Simulation summary

Compound, Symmetry, Case, experiment, Theory, Remark, Result
Ga3Al2P2Sb3, "Cm, #8", -, -, WC, -, hole effective mass (harmonic mean over directions) 0.248 mₑ
In2GaAl3P6, P-4m2, "-3% biaxial strain in the (110) plane, other dimensions held", -, PBEsol, -, hole effective mass (harmonic mean over directions) 0.273 mₑ; energy relative to the unstrained structure 23.29 meV per atom; average in-plane stress (tensile positive) -6.044 GPa
ordered Cd0.75Zn0.25Se, "Pm, #6", -, -, PBEsol, -, hole effective mass (harmonic mean over directions) 0.189 mₑ; Hill shear modulus 17.14 GPa; E_VRH 46.54 GPa; Voigt-Reuss-Hill Poisson ratio ν_VRH 0.358; longitudinal sound velocity vl (polycrystalline) 3.720 km/s
ScGa3Al4N8, Pm, -, -, PBE, -, hole effective mass (harmonic mean over directions) 0.949 mₑ
InGaZnO4 (indium gallium zinc oxide), "R3m, #160", +3% uniaxial strain along [0001], -, PBEsol, doubtful, hole effective mass (harmonic mean over directions) 0.970 mₑ
Si2CO6, C2, +2% uniaxial strain along [010], -, PBE, -, hole effective mass (harmonic mean over directions) 2.646 mₑ; energy relative to the unstrained structure 1.513 meV per atom; uniaxial stress σ (positive in tension) 2.620 GPa
ordered In0.5Al1.5O3, "R3, #146", +2.4% biaxial strain in the (0001) plane, -, PBEsol, doubtful, hole effective mass (harmonic mean over directions) 1.748 mₑ; energy relative to the unstrained structure 15.87 meV per atom
Mg2Cd3STe4, "Cm, #8", "-2.4% uniaxial strain along [010], other dimensions held", -, PBE, -, hole effective mass (harmonic mean over directions) 0.509 mₑ; energy relative to the unstrained structure 4.111 meV per atom; uniaxial stress σ (positive in tension) -1.549 GPa
PbCdSSe, "P3m1, #156", +0.5% uniaxial strain along [11-20], -, SCAN, -, hole effective mass (harmonic mean over directions) 0.517 mₑ
Mg4As2Se, "P-6m2, #187", -, -, PBEsol, -, hole effective mass (harmonic mean over directions) 0.476 mₑ
Al2Ga2P2AsSb, "Cm, #8", -, -, PBEsol, -, hole effective mass (harmonic mean over directions) 0.188 mₑ
ordered Hf0.25Zr0.75O2, "Immm, #71", -, -, PBEsol, -, hole effective mass (harmonic mean over directions) 1.918 mₑ
YInGa2N4 (yttrium indium gallium nitride), "Cm, #8", -, -, vdW-DF2, -, hole effective mass (harmonic mean over directions) 0.605 mₑ
Ga2Al2AsP3, Fmm2, -, -, PBEsol+D3(BJ), -, hole effective mass (harmonic mean over directions) 0.245 mₑ
Mg2CdZnO4 (magnesium cadmium zinc oxide), "R3m, #160", -, -, PBE, -, hole effective mass (harmonic mean over directions) 1.154 mₑ
ordered Hg0.5Zn0.5S, "P-3m1, #164", -, -, rev-vdW-DF2, -, hole effective mass (harmonic mean over directions) 0.174 mₑ
Pb2ZrTiO6 (lead zirconium titanium oxide), "Pmm2, #25", +1.5% uniaxial strain along [100], -, optB86b-vdW, -, hole effective mass (harmonic mean over directions) 0.530 mₑ
PbSbAsO6, "P-31c, #163", +2.4% biaxial strain in the (0001) plane, -, LDA, -, hole effective mass (harmonic mean over directions) 0.667 mₑ; energy relative to the unstrained structure 13.91 meV per atom; average in-plane stress (tensile positive) 6.885 GPa
ordered Cd0.5Zn0.5S, "P3m1, #156", -1.2% biaxial strain in the (10-10) plane, -, PBE, -, hole effective mass (harmonic mean over directions) 0.490 mₑ; energy relative to the unstrained structure 2.356 meV per atom; average in-plane stress (tensile positive) -1.218 GPa
InAlO3 (indium aluminum oxide), "P63/mmc, #194", -0.75% biaxial strain in the (0001) plane, -, PBEsol, -, hole effective mass (harmonic mean over directions) 1.544 mₑ; energy relative to the unstrained structure 1.479 meV per atom; average in-plane stress (tensile positive) -2.685 GPa
half-Heusler HfPtGe, F-43m, -, -, r2SCAN, -, hole effective mass (harmonic mean over directions) 0.306 mₑ; Hill shear modulus 68.72 GPa; E_VRH 181.3 GPa; single-crystal elastic constant C11 232.4 GPa; single-crystal elastic constant C12 134.7 GPa
W2MoO9 (tungsten molybdenum oxide), "Cmmm, #65", +1.6% biaxial strain in the (100) plane, -, PBE, doubtful: the gap is so narrow that the bands may be inverted, hole effective mass (harmonic mean over directions) 1.954 mₑ
In2GaAlAs3P, "Cm, #8", -1.2% biaxial strain in the (001) plane, -, PBEsol, -, hole effective mass (harmonic mean over directions) 0.101 mₑ; energy relative to the unstrained structure 2.544 meV per atom; average in-plane stress (tensile positive) -1.394 GPa
Zr2Br5Cl3, P1, "+2.4% biaxial strain in the (010) plane, other dimensions held", -, PBE+D3(BJ), doubtful, hole effective mass (harmonic mean over directions) 1.888 mₑ
ordered Sn0.25Si0.75O2, "C2, #5", -, -, PBEsol+U, -, hole effective mass (harmonic mean over directions) 3.784 mₑ
ordered InP0.8As0.2, "R3m, #160", +2.25% shear strain between [0001] and [1-100], -, PBEsol, doubtful: the gap is so narrow that the bands may be inverted, hole effective mass (harmonic mean over directions) 0.070 mₑ
Cd2Zn2SeSTe2, "P3m1, #156", -, -, optB88-vdW+U, -, hole effective mass (harmonic mean over directions) 0.203 mₑ
CsCl-type TlBr, -, -, "hole mass = 0.7 m_e (cubic, polaron)", optB86b-vdW, -, hole effective mass (harmonic mean over directions) 0.363 mₑ
4H-GeC, "P63mc, #186", +2% biaxial strain in the (0001) plane, -, SCAN, -, hole effective mass (harmonic mean over directions) 0.365 mₑ; energy relative to the unstrained structure 13.71 meV per atom; average in-plane stress (tensile positive) 9.426 GPa
YScTa2O8, C2, +4.5% shear strain between [100] and [010], -, LDA, doubtful, hole effective mass (harmonic mean over directions) 2.105 mₑ
ordered TlCl0.5Br0.5, "P4/mmm, #123", -, -, PBE, -, hole effective mass (harmonic mean over directions) 0.438 mₑ
Sc2Ti2O7 (scandium titanium oxide), "C2/m, #12", -, -, PBE, doubtful, hole effective mass (harmonic mean over directions) 1.364 mₑ